Calculated properties

NbTaSi3C5 (No. 156), neutral tantalum on the niobium site, 40-atom supercell by HSE → density of states within about 0.4 eV of the Fermi level 0.235 states/eV per atom
SnInZr2 (No. 123), neutral vacant tin site, 32-atom supercell by GGA-PBEsol → density of states within about 0.4 eV of the Fermi level 0.641 states/eV per atom
La4Ir3Cu (Pmm2), neutral Ir vacancy (site 1 of 3), 32-atom cell by r²SCAN → density of states within about 0.4 eV of the Fermi level 0.610 states/eV per atom
Pd4Mg3Sb (No. 166), bismuth-on-antimony substitution, 1 of 4 replaced by GGA-PBEsol → density of states within about 0.4 eV of the Fermi level 0.323 states/eV per atom
SnGe3Si10 (R3m), neutral Ge vacancy (site 1 of 3), 42-atom cell by HSEsol → density of states within about 0.4 eV of the Fermi level 0.082 states/eV per atom
Sn2Ag2Si3GeTe8 (No. 12) by GGA-PBEsol → density of states within about 0.4 eV of the Fermi level 0.327 states/eV per atom, energy of mixing from AgSnGe2Te4 and AgSnSi2Te4 in the P2/m structure 3.294 meV/atom
SnFeOsZr (No. 215) by AM05 → density of states within about 0.4 eV of the Fermi level 0.390 states/eV per atom
HfZrV4 (F-43m), neutral Zr vacancy, 24-atom cell by HSEsol → density of states within about 0.4 eV of the Fermi level 0.993 states/eV per atom